Computed values

Compound, Symmetry, Functional, Result
Rb3La3US8, R-3m, r2SCAN+rVV10, field gradient Vzz (Rb) -4.80 ×10²¹ V/m²; field gradient's asymmetry (Rb) 0.16; quadrupole coupling size (Rb) 15.5 MHz; highest NQR line (Rb) 7.78 MHz; field gradient Vzz (La) 8.39 ×10²¹ V/m²; field gradient's asymmetry (La) 0.24
KSr₂OsO₅, "Immm, #71", DFT (r2SCAN), "electrons per atom (filled shells, K 3p) 6.0; band centre from the valence band top (filled shells, K 3p) -13.28 eV; electrons per atom (filled shells, Os 5d) 5.3; band centre from the valence band top (filled shells, Os 5d) -4.22 eV; electrons per atom (filled shells, O 2p) 5.1; band centre from the valence band top (filled shells, O 2p) -3.08 eV"
Rh₂AuSi, "P4/mmm, #123", DFT (r2SCAN), states at the Fermi level 0.50 per eV per atom
ScTi₂Cu₄, "I4/mmm, #139", DFT (r2SCAN), width of hyperbolic range 0.00 eV; mean interband ε2 from 800 to 2500 nm 27
Ca₂BiSb₂, "P4/mbm, #127", r2SCAN+rVV10, colour CIELAB (L*) 77; colour CIELAB (a*) -4; colour CIELAB (b*) 1; colour CIELAB (C*) 4
La4Rh2Ga, Cc, DFT (r2SCAN), plasma frequency 1.68 eV; rms Fermi velocity 1.88 ×10⁵ m/s; resistivity times mean free path 34.9 ×10⁻¹⁶ Ω m²; lowest plasma frequency 1.51 eV; highest plasma frequency 1.89 eV; resistivity times mean free path along best axis 29.1 ×10⁻¹⁶ Ω m²
Na₂SrMnV₂O₈, "P2₁/c, #14", r2SCAN+U, mean field temperature 9.4 K; Curie Weiss temperature 7.8 K
MgNbPd₂, "P4/mmm, #123", DFT (r2SCAN), states at the Fermi level per eV per atom of its element (Nb 4d) 1.04; states at the Fermi level per eV per atom of its element (Pd 4d) 0.23